Simulation summary

[HISS+SOC] TiVNb6 in P4/mmm: DOS within ~0.2 eV of EF = 1.217 states/eV per atom
[GGA-PBEsol] Ga3AlPN3 in Pm, -0.8% uniaxial strain along [100]: computed band-gap energy = 0.00 eV
[CAM-B3LYP] Sc2YGaN4 in R3m, on the lattice of Sc2InGaN4: computed smallest valence-to-conduction band gap at the same k-point = 5.862 eV
[DFT-LDA] PtSBr2 in P21/m, under biaxial strain of -1% in the (100) plane: volume = 22.3 Å³/atom
[r²SCAN] Fr2AgCl5 in P4/mmm: volume = 35.3 Å³/atom
[DFT-LDA] CdSn2As2 in R-3m, under +4.5% shear between [11-20] and [1-100]: computed band-gap energy = 0.00 eV
[GGA-PBEsol] HfTi2Au in P4/mmm: volume = 17.7 Å³/atom
[r2SCAN+rVV10] KHg2InSe4 in I222: enthalpy of formation = -0.66 eV per atom